DFT results

crystal  space group  case  theory  remark  result
trimolybdenum silicide (Mo3Si)  Pm-3n  Re dissolved, rich limits set by the pure elements or spontaneous vacancies, ignoring other compounds  RPBE on r2SCAN geometries  not checked against measurements  equilibrium activation energy for diffusion by the interstitial mechanism, relative to its most stable site (Mo-rich limit) 7.83 eV; equilibrium activation energy for diffusion by the interstitial mechanism, relative to its most stable site (Si-rich limit) 8.24 eV
tantalum nitride (TaN)  P-6m2  Ir dissolved, rich limits set by the pure elements or spontaneous vacancies, ignoring other compounds  PBEsol on r2SCAN geometries  not checked against measurements  equilibrium activation energy for diffusion by the interstitial mechanism, relative to its most stable site (Ta-rich limit) 9.66 eV; equilibrium activation energy for diffusion by the interstitial mechanism, relative to its most stable site (N-rich limit) 12.32 eV
RuSi  Pm-3m  dissolved Re, rich limits set by the pure elements or spontaneous vacancies, ignoring other compounds  optB86b-vdW on r2SCAN geometries  not checked against measurements  equilibrium activation energy for diffusion by the interstitial mechanism, relative to its most stable site (Ru-rich limit) 8.43 eV; equilibrium activation energy for diffusion by the interstitial mechanism, relative to its most stable site (Si-rich limit) 9.03 eV
titanium nitride (TiN)  Fm-3m  Cd dissolved, rich limits set by the pure elements or spontaneous vacancies, ignoring other compounds  optB86b-vdW on r2SCAN geometries  not checked against measurements  equilibrium activation energy for diffusion by the interstitial mechanism, relative to its most stable site (Ti-rich limit) 9.24 eV; equilibrium activation energy for diffusion by the interstitial mechanism, relative to its most stable site (N-rich limit) 11.75 eV
divanadium nitride (V2N)  P-31m  Mo dissolved, rich limits set by the pure elements or spontaneous vacancies, ignoring other compounds  RPBE on r2SCAN geometries  not checked against measurements  equilibrium activation energy for diffusion by the interstitial mechanism, relative to its most stable site (V-rich limit) 6.24 eV; equilibrium activation energy for diffusion by the interstitial mechanism, relative to its most stable site (N-rich limit) 7.51 eV
iridium monosilicide (IrSi)  Pnma  Pt dissolved, rich limits set by the pure elements or spontaneous vacancies, ignoring other compounds  PBEsol on r2SCAN geometries  not checked against measurements  equilibrium activation energy for diffusion by the interstitial mechanism, relative to its most stable site (Ir-rich limit) 3.62 eV; equilibrium activation energy for diffusion by the interstitial mechanism, relative to its most stable site (Si-rich limit) 5.07 eV
palladium silicide (Pd2Si)  P-62m  Ir dissolved, rich limits set by the pure elements or spontaneous vacancies, ignoring other compounds  r²SCAN  not checked against measurements; this route is in doubt  equilibrium activation energy for diffusion by the interstitial mechanism, relative to its most stable site (Pd-rich limit) 2.63 eV; equilibrium activation energy for diffusion by the interstitial mechanism, relative to its most stable site (Si-rich limit) 3.67 eV
nickel disilicide (NiSi2)  Fm-3m  Ti dissolved, rich limits set by the pure elements or spontaneous vacancies, ignoring other compounds  r²SCAN  not checked against measurements; this route is in doubt  equilibrium activation energy for diffusion by the interstitial mechanism, relative to its most stable site (Ni-rich limit) 5.40 eV; equilibrium activation energy for diffusion by the interstitial mechanism, relative to its most stable site (Si-rich limit) 5.23 eV
MoP  P-6m2  dissolved W, rich limits set by the pure elements or spontaneous vacancies, ignoring other compounds  optB86b-vdW on r2SCAN geometries  not checked against measurements; this route is in doubt  equilibrium activation energy for diffusion by the interstitial mechanism, relative to its most stable site (Mo-rich limit) 8.04 eV; equilibrium activation energy for diffusion by the interstitial mechanism, relative to its most stable site (P-rich limit) 9.41 eV
ditantalum nitride (Ta2N)  P-31m  Ge dissolved, rich limits set by the pure elements or spontaneous vacancies, ignoring other compounds  r²SCAN  not checked against measurements; a lower, disordered structure isn't counted; this route is in doubt  equilibrium activation energy for diffusion by the interstitial mechanism, relative to its most stable site (Ta-rich limit) 4.10 eV; equilibrium activation energy for diffusion by the interstitial mechanism, relative to its most stable site (N-rich limit) 5.19 eV
zirconium disilicide (ZrSi2)  Cmcm  Ta dissolved, rich limits set by the pure elements or spontaneous vacancies, ignoring other compounds  PBEsol on r2SCAN geometries  not checked against measurements  equilibrium activation energy for diffusion by the interstitial mechanism, relative to its most stable site (Zr-rich limit) 4.06 eV; equilibrium activation energy for diffusion by the interstitial mechanism, relative to its most stable site (Si-rich limit) 5.79 eV
Ni3Si  Pm-3m  dissolved Mo, rich limits set by the pure elements or spontaneous vacancies, ignoring other compounds  RPBE on r2SCAN geometries  not checked against measurements  equilibrium activation energy for diffusion by the interstitial mechanism, relative to its most stable site (Ni-rich limit) 5.48 eV; equilibrium activation energy for diffusion by the interstitial mechanism, relative to its most stable site (Si-rich limit) 4.69 eV
dititanium nitride (Ti2N)  P4_2/mnm  V dissolved, rich limits set by the pure elements or spontaneous vacancies, ignoring other compounds  PBEsol on r2SCAN geometries  not checked against measurements  equilibrium activation energy for diffusion by the interstitial mechanism, relative to its most stable site (Ti-rich limit) 4.21 eV; equilibrium activation energy for diffusion by the interstitial mechanism, relative to its most stable site (N-rich limit) 6.42 eV
ditungsten carbide (W2C)  P-31m  Nb dissolved, rich limits set by the pure elements or spontaneous vacancies, ignoring other compounds  PBEsol on r2SCAN geometries  not checked against measurements  equilibrium activation energy for diffusion by the interstitial mechanism, relative to its most stable site (W-rich limit) 8.09 eV; equilibrium activation energy for diffusion by the interstitial mechanism, relative to its most stable site (C-rich limit) 8.19 eV
tantalum disilicide (TaSi2)  P6_222  Ga dissolved, rich limits set by the pure elements or spontaneous vacancies, ignoring other compounds  RPBE on r2SCAN geometries  not checked against measurements  equilibrium activation energy for diffusion by the interstitial mechanism, relative to its most stable site (Ta-rich limit) 5.24 eV; equilibrium activation energy for diffusion by the interstitial mechanism, relative to its most stable site (Si-rich limit) 4.57 eV
vanadium nitride (VN)  P-6m2  Na dissolved, rich limits set by the pure elements or spontaneous vacancies, ignoring other compounds  r²SCAN  not checked against measurements; a structure wasn't relaxed in its final electronic state; this route is in doubt  equilibrium activation energy for diffusion by the interstitial mechanism, relative to its most stable site (V-rich limit) 6.93 eV; equilibrium activation energy for diffusion by the interstitial mechanism, relative to its most stable site (N-rich limit) 9.64 eV